DFT results

formula & space group & case & lab value & method & remark & result \\
\hline
MoCoGe & - & (001) slab, ~14 Å thick, indexed on the ordered crystal's axes & - & HISS & - & DOS within ~0.2 eV of E$_{F}$ 0.469 states/eV per atom \\
Sr$_{5}$N$_{2}$S$_{2}$(010) slab & C2/m & 4.9 Å thick & - & DFT (LDA) & doubtful: it includes the strain energy of another functional's geometry & E$_{surf}$ 0.75 J/m^2 \\
Sb2SSeTe & #12 & free-standing 2D crystal, 3 layers thick & - & r²SCAN+D3(BJ) & - & E$_{vac}$ − E$_{CBM}$ 4.66 eV \\
chalcopyrite silver gallium sulfide & I-42d & Pd at the Ag position, dopant: Pd, 25% & undoped AgGaS2 (chalcopyrite, I-42d): band gap 2.55 eV & DFT-HSE06 & - & computed widest gap in the density of states around E$_{F}$ 1.535 eV; computed energy gap between occupied and unoccupied states 1.535 eV; M$_{tot}$ per cell 1 Bohr magnetons; largest single-site spin moment (m$_{max}$) 0.669 Bohr magnetons \\
Ta$_{2}$Mo$_{5}$ & R-3m & - & - & r²SCAN+SOC & doubtful: it includes the strain energy of another functional's geometry & formation energy from the elements -0.16 eV atom⁻¹ \\
GaAl$_{5}$Sb$_{6}$ & Pmm2 & neutral antisite Ga on the Sb sublattice (site 1 of 4), 48-site supercell & - & DFT (LDA) & doubtful & M$_{tot}$ per cell 0.003 Bohr magnetons \\
In$_{5}$Ga$_{3}$Te$_{8}$ & I4/mmm & neutral antisite In on the Te sublattice (next to 1 Ga and 5 In), 32-site supercell & - & r²SCAN+D3(BJ) & - & DOS within ~0.4 eV of E$_{F}$ 0.384 states/eV per atom \\
WFe$_{2}$Al(110) slab & P4/mmm & 12.1 Å thick & - & DFT-HSE06 & doubtful: it includes the strain energy of another functional's geometry & E$_{surf}$ 2.75 J/m^2 \\
TaNb$_{4}$Cu$_{4}$Si$_{4}$ & I4/m & neutral Cu-site vacancy, 26-atom supercell, elemental reference states & - & r²SCAN+D3(BJ)-ATM & - & formation energy E$_{f}$ 1.38 eV \\
Cr3Si-type V$_{3}$Ni & - & Cd at the Ni position, 1 out of 8 & - & r²SCAN-L & doubtful: it includes the strain energy of another functional's geometry & energy of substitution 2.33 eV \\
Bi$_{6}$MoO$_{12}$ & R-3 & P at the O position (next to 2 Bi), 1 out of 24 & - & DFT (LDA) & - & M$_{tot}$ per cell 1 Bohr magnetons; largest single-site spin moment (m$_{max}$) 0.569 Bohr magnetons \\
Sc$_{4}$CoPd$_{2}$Zn & R-3m & - & - & DFT-PBEsol & - & DOS within ~0.4 eV of E$_{F}$ 0.672 states/eV per atom \\
CaGa$_{4}$ & P-1 & - & - & r²SCAN+SOC & - & DOS within ~0.4 eV of E$_{F}$ 0.186 states/eV per atom \\
VAu3 & P63/mmc & (0001) surface, 9.2 Å film & - & DFT-r2SCAN & not the ground state & net magnetization 0.80 μB per atom \\
lutetium pyrogermanate & C2/m & neutral O-site vacancy (site 2 of 3), 33-site supercell & - & DFT-HSE06 & - & computed widest gap in the density of states around E$_{F}$ 4.356 eV; computed energy gap between occupied and unoccupied states 4.356 eV \\
Bi$_{2}$Sb$_{3}$GaTe$_{9}$ & Cm & freestanding sheet, layer count 1 & - & rVV10 & - & formation energy from the elements -0.06 eV atom⁻¹ \\
strontium zirconium selenide(010) slab & Pnma & 7.9 Å thick & - & DFT-HSE06 & - & E$_{vac}$ − E$_{CBM}$ 3.70 eV \\
Ta$_{2}$TiO$_{6}$(001) slab & P4$_{2}$/mnm & 17.8 Å thick & - & DFT-PBEsol & - & DOS within ~0.2 eV of E$_{F}$ 0.445 states/eV per atom; spin polarization near the Fermi level 38.02 %; largest single-site spin moment (m$_{max}$) 0.553 Bohr magnetons \\
FeIr5In4 & P4/mmm & (110) surface, 8.5 Å film & - & DFT-r2SCAN & - & DOS within ~0.2 eV of E$_{F}$ 0.543 states/eV per atom; spin polarization near the Fermi level -9.27 %; largest single-site spin moment (m$_{max}$) 3.427 Bohr magnetons \\
TiV$_{3}$C$_{2}$P$_{2}$ & P3m1 & - & - & DFT-HSE06 & - & DOS within ~0.4 eV of E$_{F}$ 0.286 states/eV per atom \\
double perovskite Ba$_{2}$MgTeO$_{6}$ & - & Rb at the Ba position, 1 out of 8 & - & rev-vdW-DF2 & - & computed widest gap in the density of states around E$_{F}$ 2.081 eV; computed energy gap between occupied and unoccupied states 0.000 eV \\
Cu5Zn2Al & - & (100) film, about 7 Å thick ({110} on the underlying tetragonal axes), with In for the outermost Al & - & HISS & doubtful & DOS within ~0.2 eV of E$_{F}$ 0.280 states/eV per atom \\
TaNbMoP3 & Cm & neutral Mo-on-Ta antisite, 36-atom cell & - & r²SCAN+SOC & - & DOS within ~0.4 eV of E$_{F}$ 0.396 states/eV per atom \\
Li3AgCd2Ge2Se6Te2 & P1 & - & - & DFT-PBEsol & - & hole eff. mass (directional harmonic avg.) 0.332 mₑ; ΔH$_{mix}$ relative to Li$_{2}$CdGeSe$_{3}$Te (Cm) and Ag$_{2}$CdGeSe$_{3}$Te (Cm) -0.989 meV per atom \\